Zn2InGaO5 (P63/mmc)
functional: r²SCAN + spin-orbit coupling
thermopower S (undoped, T = 900 K): -856 μV K⁻¹

TiRuIrIn (F-43m)
functional: HSE06 + spin-orbit coupling
thermopower S (undoped, T = 300 K): 99 μV K⁻¹
thermopower S (undoped, T = 600 K): 65 μV K⁻¹
thermopower S (undoped, T = 900 K): 65 μV K⁻¹

HgAu2F8 (P4/mcc)
functional: r²SCAN + spin-orbit coupling
Sa (undoped, 900 K): -548 μV K⁻¹
intrinsic Seebeck coefficient along the c axis at 900 K: -1119 μV K⁻¹

KPrTe2 (R-3m)
functional: r²SCAN + spin-orbit coupling
Sa (undoped, 600 K): 16 μV K⁻¹

Ag2CdSnS4 (Pm)
functional: HSE06 + spin-orbit coupling
thermoelectric power of the undoped crystal along its least conducting principal axis at 300 K: -650 μV K⁻¹
thermoelectric power of the undoped crystal along its least conducting principal axis at 600 K: -325 μV K⁻¹
thermoelectric power of the undoped crystal along its least conducting principal axis at 900 K: -210 μV K⁻¹

FeSe2 (Pa-3)
functional: HSE06 + spin-orbit coupling
thermopower S (undoped, T = 900 K): -726 μV K⁻¹

YIrGe2 (Immm)
functional: r²SCAN + spin-orbit coupling
remark: The undoped crystal's own electrons and holes change the coefficient by 10 μV/K or more up to 10²¹ per cm³ at 300 K, up to 10²¹ at 600 K and up to 10²¹ at 900 K, and the second set's often at heavier doping and lower temperature too. Those values, of which some even have their sign reversed, hang on the overlap, and on giving electrons and holes the same relaxation time. HSE06 gives these bands no gap
thermopower S (undoped, T = 600 K): -9 μV K⁻¹

Bi8Te9 (R-3m)
functional: r²SCAN + spin-orbit coupling
remark: The undoped crystal's own electrons and holes change the coefficient by 10 μV/K or more up to 10²⁰ per cm³ at 300 K, up to 10²⁰ at 600 K and up to 10²⁰ at 900 K, and the second set's often at heavier doping and lower temperature too. Those values, of which some even have their sign reversed, hang on the overlap, and on giving electrons and holes the same relaxation time. r2SCAN can close a real gap. HSE06 gives these bands no gap
thermopower S (undoped, T = 600 K): -6 μV K⁻¹

alpha-Sb2Te3
functional: r²SCAN + spin-orbit coupling
remark: The undoped crystal's own electrons and holes change the coefficient by 10 μV/K or more up to 10¹⁸ per cm³ at 300 K, up to 10¹⁹ at 600 K and up to 10²⁰ at 900 K, and the second set's often at heavier doping and lower temperature too. Those values hang on the gap, and on giving electrons and holes the same relaxation time. r2SCAN usually makes a gap too narrow. HSE06 gives these bands a gap of 0.04 eV
thermopower S (undoped, T = 300 K): 27 μV K⁻¹

TiRuRhGa (F-43m)
functional: HSE06 + spin-orbit coupling
thermopower S (undoped, T = 300 K): 7 μV K⁻¹
thermopower S (undoped, T = 600 K): 11 μV K⁻¹
thermopower S (undoped, T = 900 K): 19 μV K⁻¹

PdGeS3 (C2/m)
functional: r²SCAN + spin-orbit coupling
remark: The undoped crystal's own electrons and holes change the coefficient by 10 μV/K or more up to 10¹⁸ per cm³ at 900 K, and the second set's often at heavier doping and lower temperature too. Those values hang on the gap, and on giving electrons and holes the same relaxation time. r2SCAN usually makes a gap too narrow. HSE06 gives these bands a gap of 2.22 eV
thermopower S (undoped, T = 600 K): -555 μV K⁻¹

Cd2OS (Cmc21)
functional: HSE06 + spin-orbit coupling
Sa (undoped, 600 K): -37 μV K⁻¹

CaSb4Te7 (P-3m1)
functional: HSE06 + spin-orbit coupling
thermopower S (undoped, T = 300 K): -17 μV K⁻¹
thermopower S (undoped, T = 600 K): -21 μV K⁻¹
thermopower S (undoped, T = 900 K): -3 μV K⁻¹

Rb2As3 (Fmmm)
functional: HSE06 + spin-orbit coupling
thermopower S (undoped, T = 600 K): 405 μV K⁻¹
thermopower S (undoped, T = 900 K): 281 μV K⁻¹

Ge2TeS (P21/m)
functional: HSE06 + spin-orbit coupling
thermoelectric power of the undoped crystal along its least conducting principal axis at 600 K: 118 μV K⁻¹
thermoelectric power of the undoped crystal along its least conducting principal axis at 900 K: -74 μV K⁻¹

RbNdTe2 (R-3m)
functional: HSE06
Sa (undoped, 900 K): -68 μV K⁻¹

Ag2HgGeO4 (Fmm2)
functional: HSE06 + spin-orbit coupling
thermopower S (undoped, T = 600 K): -587 μV K⁻¹
thermopower S (undoped, T = 900 K): -405 μV K⁻¹

Sr4Sn4O11 (P1)
functional: r²SCAN + spin-orbit coupling
intrinsic Seebeck coefficient along the direction of highest electrical conductivity at 900 K: -8 μV K⁻¹

ThCr2B6 (Immm)
functional: HSE06 + spin-orbit coupling
intrinsic Seebeck coefficient along the c axis at 300 K: 0 μV K⁻¹
intrinsic Seebeck coefficient along the c axis at 600 K: -2 μV K⁻¹
intrinsic Seebeck coefficient along the c axis at 900 K: -7 μV K⁻¹

Bi2GeSe4 (R-3m)
functional: r²SCAN + spin-orbit coupling
remark: The undoped crystal's own electrons and holes change the coefficient by 10 μV/K or more up to 10¹⁹ per cm³ at 600 K and up to 10²⁰ at 900 K, and the second set's often at heavier doping and lower temperature too. Those values hang on the gap, and on giving electrons and holes the same relaxation time. r2SCAN usually makes a gap too narrow. HSE06 gives these bands a gap of 0.33 eV
Sa (undoped, 900 K): -10 μV K⁻¹

Sr2Mg2As3 (C2/m)
functional: r²SCAN + spin-orbit coupling
remark: The undoped crystal's own electrons and holes change the coefficient by 10 μV/K or more up to 10¹⁸ per cm³ at 600 K and up to 10¹⁹ at 900 K, and the second set's often at heavier doping and lower temperature too. Those values hang on the gap, and on giving electrons and holes the same relaxation time. r2SCAN usually makes a gap too narrow. HSE06 gives these bands a gap of 1.00 eV
intrinsic Seebeck coefficient along the direction of highest electrical conductivity at 300 K: 338 μV K⁻¹
zero-doping Seebeck coefficient at 300 K in the second most conductive principal direction: -803 μV K⁻¹

Nb2Co2GaBi (I-42d)
functional: HSE06 + spin-orbit coupling
Sa (undoped, 600 K): -18 μV K⁻¹
Sa (undoped, 900 K): -215 μV K⁻¹
intrinsic Seebeck coefficient along the c axis at 600 K: -308 μV K⁻¹
intrinsic Seebeck coefficient along the c axis at 900 K: -287 μV K⁻¹

LaAuGe (P63mc)
functional: r²SCAN + spin-orbit coupling
remark: The undoped crystal's own electrons and holes change the coefficient by 10 μV/K or more up to 10²⁰ per cm³ at 300 K, up to 10²⁰ at 600 K and up to 10²¹ at 900 K, and the second set's often at heavier doping and lower temperature too. Those values, of which some even have their sign reversed, hang on the overlap, and on giving electrons and holes the same relaxation time. r2SCAN can close a real gap
thermopower S (undoped, T = 600 K): -8 μV K⁻¹

Ga2SnSe4 (Cccm)
functional: r²SCAN + spin-orbit coupling
thermopower S (undoped, T = 900 K): -20 μV K⁻¹